DFT results

At the SevenNet-0 (machine-learned potential) level, Ti3V2CrN6 in C2/m shows a highest zone-centre vibration of the computed cell of 540.4 cm⁻¹ and an energy of mixing from TiCrN2 and TiVN2 in the R-3m structure of 7.098 meV/atom.

According to hybrid DFT (HSE06), Pb3 S1 Te2 in #164 has a highest zone-centre vibration of the computed cell of 179.4 cm⁻¹.

At the DFT (PBEsol) level, Cd2 Se1 Te3 Zn2 in #38 shows a highest zone-centre vibration of the computed cell of 186.1 cm⁻¹.

At the DFT (PBEsol) level, Cl5 Cu1 F1 Li1 Sr1 in #1 shows a highest zone-centre vibration of the computed cell of 404.6 cm⁻¹, a largest spin moment on one atom of 0.770 μB and an energy of mixing from LiSrCuF6 and LiSrCuCl6 in the P312 structure of -10.78 meV/atom.

At the DFT (r2SCAN) level, As1 P1 Si1 Zn1 in #24 shows a highest zone-centre vibration of the computed cell of 463.6 cm⁻¹ and an energy of mixing from ZnSiP2 and ZnSiAs2 in the I-42d structure of 7.988 meV/atom.

At the DFT (r2SCAN) level, S5 Se1 Zn6 in #157 shows a highest zone-centre vibration of the computed cell of 331.7 cm⁻¹ and an energy of mixing from ZnS and ZnSe in the P63mc structure of 3.695 meV/atom.

According to MACE-MPA-0 (machine-learned potential), TaRh2Al3 intermetallic in #123 has a highest zone-centre vibration of the computed cell of 360.6 cm⁻¹.

At the rVV10 level, Po1 S2 in #2 shows a highest zone-centre vibration of the computed cell of 363.7 cm⁻¹.

At the DFT (LDA) level, Ca3 O5 Si1 in #215 shows a highest zone-centre vibration of the computed cell of 929.4 cm⁻¹.

At the DFT (r2SCAN) level, the iron tantalum oxide FeTaO4 in #119 (biaxially strained by -3.6% in the (001) plane) shows a highest zone-centre vibration of the computed cell of 1021 cm⁻¹, an energy relative to the unstrained cell of 31.96 meV/atom and a mean in-plane stress, positive in tension of -11.32 GPa.

At the DFT (r2SCAN) level, Ag1 Cl2 Cs1 I1 Li1 in #4 shows a highest zone-centre vibration of the computed cell of 418.7 cm⁻¹ and an energy of mixing from CsLi2Cl2I and CsAg2Cl2I in the P21/m structure of 12.27 meV/atom.

According to DFT (r2SCAN), the cesium rubidium sodium phosphide CsRb3Na2P2 in #156 has a highest zone-centre vibration of the computed cell of 176.5 cm⁻¹ and an energy of mixing from Rb2NaP and Cs2NaP in the P63/mmc structure of 3.812 meV/atom.

At the DFT (PBEsol) level, Se1 Sr2 Te1 in #166 shows a highest zone-centre vibration of the computed cell of 156.9 cm⁻¹.

According to DFT (PBEsol), the calcium ruthenium hydride Ca2RuH6 in #225 has a highest zone-centre vibration of the computed cell of 1824 cm⁻¹.

According to DFT (PBEsol), Ag1 Li2 Na1 O4 Zr1 in #8 has a highest zone-centre vibration of the computed cell of 611.2 cm⁻¹.

At the PET-OMat-S (machine-learned potential) level, YRhPb intermetallic in #129 shows a highest zone-centre vibration of the computed cell of 162.3 cm⁻¹.

According to DFT (r2SCAN), Hg2 S1 Se2 Te1 Zn2 in #6 has a highest zone-centre vibration of the computed cell of 251.9 cm⁻¹ and an energy of mixing from Hg4Se2STe and Zn4Se2STe in the Pm structure of 8.475 meV/atom.

At the DFT (r2SCAN) level, CaMg2WO6 in R3 shows a highest zone-centre vibration of the computed cell of 797.1 cm⁻¹.

At the EAM (force field) level, TiTa2W intermetallic in #71 shows a highest zone-centre vibration of the computed cell of 259.2 cm⁻¹.

At the MACE-MPA-0 (machine-learned potential) level, HfAuGa intermetallic in #216 shows a highest zone-centre vibration of the computed cell of 171.6 cm⁻¹.

At the DFT (r2SCAN) level, Cd3 Hg1 P4 Sb4 in #160 shows a highest zone-centre vibration of the computed cell of 255.2 cm⁻¹.

At the DFT (r2SCAN) level, Br3 Ca1 Cl1 In1 Tl1 in #8 shows a highest zone-centre vibration of the computed cell of 231.7 cm⁻¹ and an energy of mixing from CaTlInBr4 and CaTlInCl4 in the Cm structure of 6.555 meV/atom.

According to DFT (PBEsol), Br3 Cl3 Rb1 Sc1 Zn1 in #1 has a highest zone-centre vibration of the computed cell of 309.1 cm⁻¹ and an energy of mixing from RbScZnBr6 and RbScZnCl6 in the P312 structure of 0.131 meV/atom.

At the hybrid DFT (HSE06) level, Ca4 S1 Se7 Sn2 in #6 shows a highest zone-centre vibration of the computed cell of 296.4 cm⁻¹ and an energy of mixing from Ca2SnS4 and Ca2SnSe4 in the Pbam structure of -5.049 meV/atom.

According to DFT (PBEsol), alpha-LiGaO2 has a highest zone-centre vibration of the computed cell of 566.8 cm⁻¹.

At the PET-OMat-S (machine-learned potential) level, Ta3AgAu in I4mm shows a highest zone-centre vibration of the computed cell of 176.8 cm⁻¹ and an energy of mixing from Ta3Au2 and Ta3Ag2 in the I4/mmm structure of -1.738 meV/atom.

According to DFT (PBEsol), the actinium yttrium thallium telluride Ac2YTl3Te6 in #12 has a highest zone-centre vibration of the computed cell of 141.9 cm⁻¹ and an energy of mixing from AcTlTe2 and YTlTe2 in the R-3m structure of 8.105 meV/atom.

According to DFT (r2SCAN), cubic Sr2Si in #225 has a highest zone-centre vibration of the computed cell of 223.2 cm⁻¹.

According to MEAM (force field), TiAl3 intermetallic in #2 has a highest zone-centre vibration of the computed cell of 376.0 cm⁻¹.

At the DFT (PBEsol) level, In2SSe2 in Cm shows a highest zone-centre vibration of the computed cell of 332.4 cm⁻¹.

At the SevenNet-0+D3(BJ) (machine-learned potential) level, HgSiSe in Pmn21 (remark: doubtful: it relaxed to a cell whose proportions differ from the given one's by over 8%) shows a highest zone-centre vibration of the computed cell of 310.6 cm⁻¹.

At the DFT (PBEsol) level, the cesium potassium indium chloride Cs2KInCl6 in #148 shows a highest zone-centre vibration of the computed cell of 277.0 cm⁻¹.